Computed values

Compound  Space group  Case  Functional  Remark  Result
α-Al2O3  R-3c  C on O's site next to N on O's site, charge 0, spin 1/2, about C1 symmetry, nucleus: Al with 5 O at 1.84 to 2.01 Å and 1 N at 1.92 Å, 2.81 Å from the atom with the most spin  HSE06 hybrid DFT  the sign means little, as η is near 1  ²⁷Al nuclear quadrupole coupling constant (NQCC) 4.52 MHz; electric field gradient asymmetry parameter 0.94
AlN (aluminum nitride)  -  O–vacancy defect pair (O_N–v_Al), charge +1, spin 3/2, about Cs symmetry, nucleus: Al with 4 N at 1.87 to 1.89 Å, 1.89 Å from the atom with the most spin, mean of 2 alike  DD-PBE0 on HSE06 geometries  a state with opposed spins is lower; the ground state is unsure  ²⁷Al nuclear quadrupole coupling constant (NQCC) 4.17 MHz; Voronoi atomic spin population ρ 0.000 electrons
GaN (gallium nitride)  -  Al–N defect pair (Al_Ga–N_i), charge +1, spin 1, about Cs symmetry, nucleus: Al with 4 N at 1.85 to 1.90 Å, part of the defect, 2.69 Å from the atom with the most spin  DD-PBE0 on HSE06 geometries  -  ²⁷Al nuclear quadrupole coupling constant (NQCC) 13.4 MHz; Voronoi atomic spin population ρ 0.038 electrons
hexagonal La2O3  P-3m1  Al on La's site, charge -1, spin 1/2, about Cs symmetry, nucleus: Al with 4 O at 1.79 to 1.81 Å, part of the defect, 3.92 Å from the atom with the most spin  PBEsol on HSE06 geometries  the cell is far too small for this state  ²⁷Al nuclear quadrupole coupling constant (NQCC) 8.44 MHz; Voronoi atomic spin population ρ 0.004 electrons
baddeleyite (ZrO2)  -  Al replacing Zr (Al_Zr), charge +1, spin 1, about C1 symmetry, nucleus: Al with 6 O at 1.85 to 2.10 Å, part of the defect, 2.1 Å from the atom with the most spin  PBEsol on HSE06 geometries  a lower, rearranged state exists  ²⁷Al nuclear quadrupole coupling constant (NQCC) 5.31 MHz; Voronoi atomic spin population ρ -0.008 electrons